Simulation summary

tetragonal Cr2Mn3Al [P4/mmm, tetragonal]
functional: r2SCAN
lowest optical phonon at the zone centre (negative if imaginary): 120.7 cm⁻¹

orthorhombic Cs4Mg2SnSi [Amm2, orthorhombic]
functional: HSE06
lowest optical phonon at the zone centre (negative if imaginary): 31.93 cm⁻¹

trigonal Cd3Mg3S2Se4 [P3m1, trigonal]
functional: PET-OMat-S (machine-learned potential)
lowest optical phonon at the zone centre (negative if imaginary): 24.87 cm⁻¹
mean lattice thermal conductivity at 300 K: 6.122 W/(m K)
lattice thermal conductivity across the c axis at 300 K: 6.882 W/(m K)
lattice thermal conductivity along the c axis at 300 K: 4.604 W/(m K)
mean lattice thermal conductivity at 300 K with a single isotope of each element: 6.339 W/(m K)

orthorhombic Sr2AlAu [Amm2, orthorhombic]
functional: PBEsol
lowest optical phonon at the zone centre (negative if imaginary): 58.11 cm⁻¹
electron-phonon coupling constant λ: 0.440
electrons' mean free path at 300 K: 5.178 nm

tetragonal ordered Mg0.25Hg0.75S [I-42m, tetragonal]
functional: PET-OMat-S+D3(BJ) (machine-learned potential)
lowest optical phonon at the zone centre (negative if imaginary): 31.88 cm⁻¹
mean lattice thermal conductivity at 300 K: 0.824 W/(m K)
lattice thermal conductivity across the c axis at 300 K: 0.854 W/(m K)
lattice thermal conductivity along the c axis at 300 K: 0.766 W/(m K)
mean lattice thermal conductivity at 300 K with a single isotope of each element: 0.829 W/(m K)

monoclinic Zn2Si2Bi3Sb [C2, monoclinic]
functional: PBEsol
lowest optical phonon at the zone centre (negative if imaginary): 33.79 cm⁻¹

monoclinic Ba3In2As3P [C2, monoclinic]
functional: r2SCAN
lowest optical phonon at the zone centre (negative if imaginary): 40.26 cm⁻¹

tetragonal MgCd2HgSe4 [I-42m, tetragonal], biaxially strained by -1.2% in the (001) plane
functional: PBEsol
lowest optical phonon at the zone centre (negative if imaginary): 32.27 cm⁻¹